{"compound": "matlockite-type SrClF", "space_group": "P4/nmm, No. 129", "method": "r2SCAN0", "bulk modulus B [GPa]": 56, "experiment": "bulk modulus 61 GPa"}
{"compound": "Al", "method": "OFR2", "single-crystal elastic constant C33 [GPa]": 137, "single-crystal elastic constant C44 [GPa]": 44.6, "single-crystal elastic constant C66 [GPa]": 44.6, "experiment": "C44 28.2 GPa (fcc, 298 K)"}
{"compound": "Cs₂W₃O₉(TeO₃)", "space_group": "P6₃, No. 173", "method": "RPBE, Reuss's bound, as under hydrostatic pressure", "remark": "it relaxed far from the starting structure", "bulk modulus B [GPa]": 25}
{"compound": "TaMn₂", "space_group": "P6₃/mmc, No. 194", "method": "r2SCAN+D3", "spin moment per Ta atom [μB]": 0.01, "spin moment per Mn atom [μB]": 2.64}